Calculated properties

GGA-PBEsol gives an ultrathin sheet of HfS$_{2}$Se$_{2}$Sn (biaxial strain ε$_{∥}$ = +1.5%) an average distance from each atom to its closest neighbor of 2.599 Å, a vertical height h between the lowest and highest atoms of 3.223 Å, a shortest S nearest-neighbour distance of 2.555 Å and a largest S–ligand distance in the first coordination shell of 2.591 Å.

GGA-PBE gives an ultrathin sheet of tin selenide (SnSe) (biaxial strain ε$_{∥}$ = +1.5%) an average distance from each atom to its closest neighbor of 2.707 Å, a vertical height h between the lowest and highest atoms of 2.720 Å, a shortest Se nearest-neighbour distance of 2.707 Å and a largest Se–ligand distance in the first coordination shell of 3.097 Å.

GGA-PBEsol gives Ni3Zn (Pm-3m) (on the lattice of Ni3Si) an average distance from each atom to its closest neighbor of 2.447 Å and an average nearest-neighbor distance at the 12-coordinate Zn site of 2.447 Å.

GGA-PBEsol gives iron cobalt nickel boride (Fe$_{2}$CoNiB$_{4}$) (No. 6) (+3% equibiaxial strain in (010), other strain components zero) an average distance from each atom to its closest neighbor of 1.972 Å, a shortest Co nearest-neighbour distance of 2.122 Å and a largest Co–ligand distance in the first coordination shell of 2.194 Å.